Crystal & Symmetry & System & Theory & Result \\
\hline
MoSeS & P-3m1 & (0001) surface & r²SCAN+D4 & valence band maximum below the vacuum level 4.84 eV \\
hexagonal Zr$_5$BSb$_3$ & P6$_3$/mcm & - & r²SCAN, from the Fermi surface & average plasma frequency 2.43 eV \\
Co3ZnN & Pm-3m & (111) surface & r²SCAN & vacuum work function 5.24 eV \\
monoclinic Sr$_2$CuAs$_2$O$_8$ & C2/m & - & r²SCAN+U & elastic shear modulus 32 GPa; modulus of elasticity in tension 87 GPa \\
tetragonal intermetallic BaLaSn & I4/mmm & - & r²SCAN & electrical resistivity due to phonon scattering at 300 K in the direction of highest conductivity, calculated with r²SCAN 114.34 micro-ohm cm; ratio of the largest to the smallest principal resistivity calculated with r2SCAN 32.23; phonon contribution to the resistivity at 77 K (Ziman formula, r2SCAN meta-GGA) 39.58 micro-ohm cm; phonon-limited temperature coefficient of resistivity α (r2SCAN, 300 K) 0.338 % per K; Drude mean free time of electrons at 300 K from the r2SCAN functional 7.6 fs; r2SCAN plasma frequency 1.96 eV \\
monoclinic barium strontium oxide BaSr$_5$O$_6$ & C2/m & - & HSE06 & HSE06 birefringence at 193 nm 0.039; 193 nm refractive index calculated with the HSE06 hybrid functional 2.14 \\
orthorhombic barium zinc chloride BaZnCl$_4$ & Pbcn & - & Boltzmann equation in r²SCAN & r2SCAN BTE coherent share of κ$_{lat}$ at 300 K 25.00 %; κ$_{ph}$ anisotropy ratio (max/min, 300 K, r2SCAN-BTE) 1.52; smallest eigenvalue of the κ$_L$ tensor at 300 K (r2SCAN-BTE) 0.62 W/m·K; average phonon broadening relative to mode frequency at 300 K from the BTE with the r2SCAN functional 5.00 %; κ$_l$,avg at T = 300 K (r²SCAN) 0.75 W/m·K \\
orthorhombic ThRe2Al10 & Cmcm & (011)-oriented surface & r²SCAN & vacuum work function 4.11 eV \\
hexagonal intermetallic MgAuIn & P-62m & - & Meep, on r²SCAN & WGP ER (λ = 193 nm) 4.2 dB; wire-grid transmission for the passed polarisation at 193 nm 20 % \\
orthorhombic Ba$_3$Ge$_2$Si$_2$ (001) surface & Immm & - & r²SCAN & vacuum work function 1.98 eV \\
BiNiSe & P213 & - & r²SCAN & calculated band-gap energy 0.00 eV \\
monoclinic zirconium tantalum carbide ZrTa$_5$C$_6$ (10-1) surface & C2/m & - & r²SCAN & E$_{surf}$ 1.73 J/m² \\